First-principles data

compound	symmetry	case	theory	remark	result
MnP-type ZrTe	Pnma	r2SCAN-relaxed structure, b < c < a	HSE06 + Boltzmann transport with a constant relaxation time	the same calculation in r2SCAN missed its lab check on Hall coefficients for a constant mean free path	ordinary R_H at 295 K (H ∥ a, low-field limit, negative if electron-like) -14.3 ×10⁻¹⁰ m³/C; weak-field ordinary Hall coefficient at 295 K with the magnetic field along the b axis 23.3 ×10⁻¹⁰ m³/C; low-field ordinary Hall coefficient R_H at 295 K for B ∥ c -16.2 ×10⁻¹⁰ m³/C; directionally averaged low-field Hall coefficient R_0 at T = 295 K -2.42 ×10⁻¹⁰ m³/C
Sb substitutional at the Mo site of freestanding single-layer 2H-MoSe2	-	-	r2SCAN+rVV10	such values missed their lab check	charge-state transition level (-2/-1) referenced to the VBM 2.11 eV; charge-state transition level (-2/-1) under the CBM -0.54 eV; (-1/-2) charge transition level relative to the vacuum level -3.47 eV
IrAl (CsCl prototype), Σ3 (112)[1-10] symmetric tilt grain boundary, Cl on Al site	-	area per solute atom of 0.88 nm²	DFT-PBEsol	not checked against measurements	energy of the solute at its most stable segregation site minus that on a substitutional site in bulk IrAl -0.99 eV
interstitial H in a TiN(001)/a-Al2O3/TiN(001) stack	-	7.4 Å from the electrode surface plane at interface 1, inside amorphous Al2O3, 8.6×10¹³ cm⁻²	DFT (r2SCAN)	one site in one model; includes a wider rearrangement of the stack; only one void was searched; not checked against measurements	E^f at E_F of the metal electrode, vs. H2 molecules -0.35 eV